Calculated properties

GaInO4Zn [P2/m], pair made of a Hf atom occupying an In lattice site and a Ga vacancy, Ga and Zn ordered in rows, charge -2, on the In site with 6 O at 2.15 to 2.21 Å; r2SCAN (remark: such values missed their lab check); defect-induced change in the 1s binding energy of one oxygen atom 3.3 Å from the center of the defect (initial-state model, relative to the perfect crystal): -0.76 eV; defect-induced change in the 1s binding energy of one oxygen atom 3.9 Å from the center of the defect (initial-state model, relative to the perfect crystal): -0.57 eV; defect-induced change in the 1s binding energy of one oxygen atom 4.0 Å from the center of the defect (initial-state model, relative to the perfect crystal): -1.24 eV; defect-induced change in the 1s binding energy of one oxygen atom 5.5 Å from the center of the defect (initial-state model, relative to the perfect crystal): -1.05 eV
β-Si3N4(0001) with surface group densities of 6.0 nm⁻² for NH2 and 6.0 nm⁻² for NH, etch step (*N)SnF3 + HF(g) + H2O(g) → *NH + H2O(g) + SnF4(g) (HF breaking the last Sn-N back bond, with H2O as the proton's relay; once the site has reacted with 2 HF; Sn in place of the reacting Si atom; the site also has a dative bond to *NH; the site also has a dative bond to *NH2), 1.50 nm² cell; r2SCAN+rVV10; ZPE correction to the coadsorption energy of both molecules before reaction: 0.17 eV; ZPE correction to the reaction energy (separated reactants → separated products): 0.05 eV
Heusler Cu2InSc [Fm-3m]; r2SCAN (remark: not checked against measurements); ballistic-limit conductance per cross-sectional area, current crossing the (001) plane: 0.532 ×10¹⁵ S/m²; ballistic-limit conductance per cross-sectional area, current crossing the (110) plane: 0.543 ×10¹⁵ S/m²; ballistic-limit conductance per cross-sectional area, current crossing the (111) plane: 0.580 ×10¹⁵ S/m²; orientation-averaged ballistic conductance per unit area: 0.554 ×10¹⁵ S/m²
ligand redistribution InF3(g) + Al(CH3)2Cl(g) → InClF2(g) + Al(CH3)2F(g); PW6B95-D3(BJ)//ωB97X-D3(BJ) (remark: not checked against measurements); reaction enthalpy ΔH_r (298 K): -85.7 kJ mol⁻¹
C [Fd-3m], H in an interstitial position, neutral, 1 unpaired electron; HSE06 (remark: from a small supercell, whose images affect the defect strongly); H-C bond length (2 nearest C atoms): 1.12 Å; k_stretch(H–C) for the 2 nearest C atoms: 4.4 eV/Å²; distance from H to each of its 3rd to 8th closest C neighbors: 1.99 Å; k_stretch(H–C) for the 3rd–8th nearest C: 4.2 eV/Å²
bare Mo(110) slab, Si atom (in SiH3; bonded to 3 H, and to 3 Mo of the surface) of the adsorbed product of the step SiH4 → SiH3* + H*, coverage 0.89 per nm²; r2SCAN on r2SCAN+rVV10 geometries (remark: the product may have lower forms); ground-state q_Bader(Si): 1.20 e; Bader charge on Si in the core-hole state, including the charge of the hole: 0.21 e; screening electrons gained by the adsorbate with the core hole (Bader count, which overstates charge transfer): 1.07
amorphous GaZnO_x (Ga/Zn = 1/1), Zn atom (bonded to 4 O; 3.50 Å from the defect) at an O vacancy holding one H (charge +1; as H on metal; the missing O was bonded to 1 Ga and 3 Zn; nearest metals Zn at 1.7 Å, Zn at 1.8 Å, Zn at 2.6 Å, Ga at 3.2 Å and Ga at 3.2 Å); r2SCAN (remark: not checked against measurements; a learned potential made the glass; includes a lasting rearrangement of the glass; without the cell's charged background, about 0.2 eV higher per unit of positive charge; with the core hole its sign may differ); Zn 1s XPS binding energy shift (initial-state approximation) referenced to the mean of all Zn sites in the defect-free film: 0.27 eV; Zn 1s BE shift (initial state only, same atom, defective minus pristine): -0.04 eV
W(110) (clean surface), reaction MoOCl4 → MoOCl3* + Cl* at a full inhibitor layer of bis(dimethylamino)dimethylsilane (bound by SiMe2(NMe2)2 → SiC4H12N* + C2H6N*; 1.3 per nm²), 1.48 nm² cell, gas at 10 Pa; transition-state theory on optB88-vdW//r2SCAN+rVV10 (remark: not checked against measurements; from a constrained structure, not a true saddle; other bonds change too; with estimated vibrations); log10 of the backward rate constant (s⁻¹) at 400 °C: 7.4
hydrogenated amorphous silicon carbide (SiC:H) with 42% H (modelled as Si40C44H60), one HCl molecule, at one cell's lowest site, centred 1.76 Å from the nearest atom of the undisturbed glass, closest contact H to H 1.44 Å; PBE0-D3(BJ) on r2SCAN+rVV10 geometries (remark: not checked against measurements; the glass is a bond-switching model; for the intact gas, which may also react with the glass); solution energy E_sol (gas-phase reference, negative = bound): 0.16 eV
α-cristobalite SiO2(101) with 4.9 Q³ silanols/nm², Al atom (in C9H23Al2O2; bonded to 2 O and 2 C) of the adsorbed product of the step O-SiMe3* + [AlMe2(OiPr)]2 → O-Al2Me3(OiPr)2* + SiMe4 (earlier: SiMe3(NMe2) binds at O-H and loses NMe2 as HNMe2), coverage 0.61 per nm²; HSE06 ΔSCF on r2SCAN+rVV10 geometries (remark: its lab check passed, but had no case like this; its calibration, in a metal, may not carry over; the product may have lower forms); Al 2p3/2 BE (vs. E_vac of the adsorbate-free surface, one-point calibration to experiment): 79.00 eV
wurtzite Al0.75Sc0.25N with O on 6.25% of the anion sites and compensating vacancies on 2.08% of the cation sites, (0001) film at +1% biaxial strain, one quasi-random Al35Sc12N45O3 cell; PBEsol (remark: not checked against measurements); piezoelectrically stiffened longitudinal sound velocity along the c axis: 8.80 km/s
Ta(NMe2)5 adsorbed on Ge(100)-(2×1), with one Cl on each dimer atom, coverage 0.78 per nm², intact; r2SCAN+rVV10 (remark: the gap nearly closes, so it's sensitive to the cell and method); adsorbate net charge from Bader analysis: 0.16 e; vacuum energy level shift on adsorption: -0.75 eV
RuF⁺ formation from gaseous RuF2⁺ by neutral loss of F; ωB97M-V//ωB97X-D3(BJ) (remark: not checked against measurements); dissociation energy at 0 K: 3.06 eV
antipolar orthorhombic (Pbca) Hf0.5Zr0.5O2 co-doped with 12.5 cat.% Ga and 12.5 cat.% Nb, stress-free, one quasi-random Hf12Zr12Ga4Nb4O64 cell; HSE06 on r2SCAN+rVV10 geometries (remark: not checked against measurements); theoretical energy band gap (counting any defect levels): 4.52 eV
SiH2(NMe2)2 adsorbed on Si(100)-(2×1), with one Cl on each dimer atom, coverage 0.85 per nm², intact; HSE06-D3//r2SCAN+rVV10 (remark: not checked against measurements); adsorption energy (negative if bound): -0.44 eV
reaction 3 Rh(CH2CHCH2)(CO)2(g) + 4/3 Si3H8(g) → Rh3Si4(s) + 3 CH3CHCH2(g) + 6 CO(g) + 23/6 H2(g); RPBE//rev-vdW-DF2 (remark: this method missed its lab check, putting depositions too far uphill); reaction energy (electronic): -2.83 eV; Gibbs free energy of reaction at 200 °C and 1 bar partial pressure of each gas: -7.93 eV; Gibbs free energy of reaction at 300 °C and 1 bar partial pressure of each gas: -8.94 eV; Gibbs free energy of reaction at 400 °C and 1 bar partial pressure of each gas: -9.93 eV